Calculated properties

wurtzite AlN alloyed with Mg and Ta at 16.7% and 8.33% of the cation sites, respectively, (0001) film, 0% biaxial strain, Al36Mg8Ta4N48 SQS cell, homogeneous polarization switching via the h-BN-like structure
functional: PBEsol
remark: the same calculation in r2SCAN+rVV10 missed its lab check; real films switch at far lower fields
theoretical intrinsic coercivity from the steepest slope of the polarization-reversal path, forward: 27.1 MV/cm
intrinsic switching field from the maximum slope of the energy path, backward: 25.5 MV/cm

polar orthorhombic (Pca21) Hf0.5Zr0.5O2 with Ge on 3.12% of the cation sites and uncompensated vacancies on 3.12% of the O sites, stress-free, one quasi-random Zr16Hf15GeO62 cell, uniform polarization reversal through the tetragonal structure
functional: r2SCAN+rVV10
remark: this method missed its lab check; real films switch at far lower fields
theoretical intrinsic coercivity from the steepest slope of the polarization-reversal path, forward: 11.3 MV/cm
intrinsic switching field from the maximum slope of the energy path, backward: 6.4 MV/cm

wurtzite GaN with Si on 12.5% of the cation sites and compensating vacancies on 4.17% of the cation sites, stress-free, one quasi-random Ga40Si6N48 cell, uniform polarization reversal through the layered hexagonal structure
functional: r²SCAN
remark: the same calculation in r2SCAN+rVV10 missed its lab check; real films switch at far lower fields
theoretical intrinsic coercivity from the steepest slope of the polarization-reversal path, forward: 39.1 MV/cm
intrinsic switching field from the maximum slope of the energy path, backward: 37.9 MV/cm

polar orthorhombic (Pca21) ZrO2 with Ca on 3.12% of the cation sites and compensating vacancies on 1.56% of the O sites, (111) film at 0% biaxial strain, one quasi-random Zr31CaO63 cell, uniform polarization reversal with oxygen crossing the cation planes, through Pbcm
functional: r2SCAN+rVV10
remark: this method missed its lab check; real films switch at far lower fields
theoretical intrinsic coercivity from the steepest slope of the polarization-reversal path, forward: 15.6 MV/cm
intrinsic switching field from the maximum slope of the energy path, backward: 14.5 MV/cm

polar Pca2₁ phase of ZrO2 with 12.5 cat.% In and 12.5 cat.% Nb, cell relaxed to zero stress, single Zr24In4Nb4O64 SQS, all units switched together via the tetragonal structure
functional: r2SCAN+rVV10
remark: this method missed its lab check; real films switch at far lower fields
theoretical intrinsic coercivity from the steepest slope of the polarization-reversal path, forward: 7.0 MV/cm
intrinsic switching field from the maximum slope of the energy path, backward: 9.6 MV/cm

polar Pca2₁ phase of HfO2 with 6.25 cat.% Ca and 6.25 cat.% Mo, cell relaxed to zero stress, single Hf28Ca2Mo2O64 SQS, all units switched together via the tetragonal structure
functional: r2SCAN+rVV10
remark: this method missed its lab check; real films switch at far lower fields
theoretical intrinsic coercivity from the steepest slope of the polarization-reversal path, forward: 9.3 MV/cm
intrinsic switching field from the maximum slope of the energy path, backward: 11.1 MV/cm

wurtzite AlN alloyed with Ca and Hf at 16.7% and 16.7% of the cation sites, respectively, σ = 0, Al32Ca8Hf8N48 SQS (one configuration), homogeneous P reversal, wurtzite → h-BN-like → inverted wurtzite
functional: r2SCAN+rVV10
remark: this method missed its lab check; real films switch at far lower fields
theoretical intrinsic coercivity from the steepest slope of the polarization-reversal path, forward: 20.3 MV/cm
intrinsic switching field from the maximum slope of the energy path, backward: 19.4 MV/cm

HfO2 in the polar orthorhombic Pca2_1 phase, (101) thin film, +1% biaxial misfit strain, collective polarization reversal passing through the tetragonal structure
functional: PBEsol
remark: the same calculation in r2SCAN+rVV10 missed its lab check; real films switch at far lower fields
theoretical intrinsic coercivity from the steepest slope of the polarization-reversal path, forward: 17.5 MV/cm
intrinsic switching field from the maximum slope of the energy path, backward: 17.3 MV/cm